Computed values

indium hafnium telluride In2HfTe4 in P-3m1 by r²SCAN+rVV10 => density ρ 6.49 g/cm³, energy relative to competing phases 31 meV/atom, cohesion energy 3.78 eV/atom
Y6Ni3Rh3Bi4Sb2 (130) surface in Pmm2, nonmagnetic calculation by DFT (r2SCAN) => surface formation energy 1.09 J/m^2
cesium tantalum oxide CsTa3O6 in R-3 by hybrid DFT (HSE06) => calculated E_g^dir 1.21 eV
Y3TiO6 in R-3 by r²SCAN+U => volume 13.8 Å³/atom
thulium formate (Tm(HCO2)3) in R3m by r²SCAN+rVV10 => heat of formation -1.58 eV/atom
LuNi3Cu2 intermetallic in R3m by DFT (r2SCAN) => net spin moment 0.00 μ_B/atom
CoPd3 in Pm-3m by DFT (r2SCAN) => volume 14.2 Å³/atom
lithium thorium zirconium telluride Li8Th3ZrTe12 in P2, (10-1) facet by DFT (r2SCAN) => surface formation energy 0.34 J/m^2
Co15Cr(TeO3)8F16 in P1 by r²SCAN+U => calculated band gap including spin-orbit coupling 1.16 eV
KLa3NiPtTe3 in P-3m1 by r²SCAN+rVV10 => calculated VBM–CBM gap 0.00 eV
palladium thorium sulfide Pd3ThS4 in Pm-3n by DFT (r2SCAN) => density ρ 7.41 g/cm³, energy relative to competing phases -1 meV/atom, cohesion energy 4.87 eV/atom, total DOS at the Fermi energy 0.34 per eV per atom
MgNiPt4Zn4 intermetallic in P4/m by DFT (r2SCAN) => net spin moment 0.00 μ_B/atom